First-principles data

aluminium nitride (AlN), Ca_Al-Ti_Al associate, charge +1, spin 1/2, about C1 symmetry, nucleus: N with 3 Al at 1.90 to 1.94 Å and 1 Ca at 2.21 Å, with the most spin / r²SCAN on HSE06 geometries (remark: in a test radical the isotropic part was over 25% off the all-electron value) / a_iso(¹⁴N) 42.3 MHz / nitrogen-14 anisotropic hyperfine parameter (A∥ − a)/2 33.4 MHz
wurtzite GaN [P63mc], Al on Ga's site next to Mn on Ga's site, charge -1, spin 5/2, about C1 symmetry, nucleus: N with 3 Ga at 1.90 to 1.91 Å and 1 Mn at 2.08 Å, 2.08 Å from the atom with the most spin / r²SCAN on HSE06 geometries (remark: in a test radical the isotropic part was over 25% off the all-electron value) / a_iso(¹⁴N) 2.30 MHz / nitrogen-14 anisotropic hyperfine parameter (A∥ − a)/2 0.35 MHz
c-BN, Cu on B's site, charge 0, spin 1, about C2v symmetry, nucleus: N with 3 B at 1.49 to 1.53 Å and 1 Cu at 1.79 Å, 1.79 Å from the atom with the most spin, mean of 2 alike / hybrid DFT (HSE06) / a_iso(¹⁴N) 3.19 MHz / nitrogen-14 anisotropic hyperfine parameter (A∥ − a)/2 3.48 MHz / ¹⁴N nuclear quadrupole coupling constant -1.53 MHz / asymmetry of the EFG tensor 0.05 / spin density integrated over the atom's Voronoi cell 0.129 electrons / integrated s spin density inside the atomic PAW sphere 0.004 electrons